Simulation summary

| Compound | Case | Theory | Remark | Result |
|---|---|---|---|---|
| Ruddlesden-Popper Sr2TiO4 with 2 Ti replaced by Sn per 4 formula units | lowest arrangement found, stress-free, space group Cmmm | r2SCAN+rVV10 | not checked against measurements; its symmetry isn't settled | effective CN of Sn atoms 6; maximum displacement of tin atoms from their ideal sites 0.00 angstrom; average length of the bonds to titanium 1.949 angstrom; min. Ti bond length 1.931 angstrom; effective CN of Ti atoms 6; maximum displacement of titanium atoms from their ideal sites 0.00 angstrom |
| polar orthorhombic (Pca21) HfO2 with Sn on 6.25% of the cation sites | stress-free, one quasi-random Hf30Sn2O64 cell | r2SCAN+rVV10 | - | average effective coordination number of Sn 6.6; average bond distance of Sn to its bonded neighbors 2.117 angstrom; average effective coordination number of Hf 6.8; average bond distance of Hf to its bonded neighbors 2.131 angstrom; average effective coordination number of O 3.4; average bond distance of O to its bonded neighbors 2.129 angstrom |
| monoclinic Hf0.5Zr0.5O2, space group P21/c, with Sn substituted on 37.5% of the cation sublattice | unstressed, disorder represented by a single Sn12Hf10Zr10O64 quasirandom cell | r2SCAN+rVV10 | the monoclinic phase is strongly distorted | average effective coordination number of Sn 5.9; average bond distance of Sn to its bonded neighbors 2.070 angstrom; average effective coordination number of Hf 6.0; average bond distance of Hf to its bonded neighbors 2.097 angstrom; average effective coordination number of Zr 6.0; average bond distance of Zr to its bonded neighbors 2.110 angstrom |
| anatase-phase TiO2 in which tin replaces 2 of the titanium atoms in 8 formula units | C2/m, one SQS, σ_ij = 0 | r2SCAN+rVV10 | not checked against measurements | effective CN of Sn atoms 6; maximum displacement of tin atoms from their ideal sites 0.04 angstrom; maximum displacement of oxygen atoms from their ideal sites 0.13 angstrom |